With HSE06, we obtain for TiRu3Al2 in Cmmm an enthalpy of formation of -0.9 eV atom⁻¹.
Calculations on Ni2SrAs2 in I4/mmm (biaxially strained by +3% in the (100) plane, cell otherwise fixed) with MACE-MPA-0 (machine-learned potential) (remark: without LO-TO splitting) yield a top zone-centre optical mode of 180 cm^-1.
Calculations on Zn4MgSTe4 in I-4 with PBEsol (remark: without LO-TO splitting) yield a top zone-centre optical mode of 284 cm^-1.
With HSE06, we obtain for Sc3LuN4 in P4/mmm (remark: doubtful: it includes the strain energy of another functional's geometry) an enthalpy of formation of -2.0 eV atom⁻¹.
Calculations on AgAl3Sc2Se8 in Imm2 with SCAN+rVV10 yield an enthalpy of formation of -1.2 eV atom⁻¹.
Calculations on La2CdSiO6 in R-3 with AM05 yield a theoretical VBM–CBM gap of 3.7 eV.
Calculations on YSrB2O6 in R-3 with r2SCAN yield a theoretical VBM–CBM gap of 0.0 eV.
With HSE06, we obtain for Zr3HfO8 in I-42m a theoretical VBM–CBM gap of 5.8 eV.
With PBEsol+DMFT, we obtain for PdV5 in Cmmm (at 4.5 GPa) a largest long-lived d-shell local moment in the paramagnetic state of 0.304 μ_B, a largest instantaneous d-shell moment m_inst of 1.970 μ_B and a quasi-particle mass in units of the bare band mass of 1.289.
Calculations on In3NSb2 in P3m1 with r2SCAN+D3(BJ)+SOC yield a volume per atom of 28 Å^3/atom.
Calculations on InZnNi2Pt2Sc2 in P-4m2 with r2SCAN yield a crystal density of 10.35 g/cm3, a mean nearest-neighbor separation of 2.702 Å, a cell parameter a of 4.466 Å, a length of lattice vector c of 6.254 Å, a mean Zn–neighbor distance (12 nearest neighbors) of 2.834 Å and a mean In–neighbor distance (12 nearest neighbors) of 2.896 Å.
Calculations on SnGaAl3As2Se in Cm with PBEsol yield an effective mass of electrons of 0.09 mₑ.
With PET-OMat-S (machine-learned potential), we obtain for GaCo3Sc2 in R-3m (under uniaxial strain of -1% in the [1-100] direction) a strain energy of 0.631 meV atom⁻¹ and a uniaxial stress (tension positive) of -1.379 GPa.
Calculations on SnInSb in P63mc with PBEsol (remark: without LO-TO splitting) yield a top zone-centre optical mode of 133 cm^-1.
With r2SCAN50+SOC, we obtain for antiperovskite SnSr3O in Pm-3m a volume per atom of 27 Å^3/atom.
With r2SCAN, we obtain for CuAgBa2S4 in P4/mmm a lowest q = 0 optical phonon frequency ν_opt (minus sign if imaginary) of 57.21 cm^-1.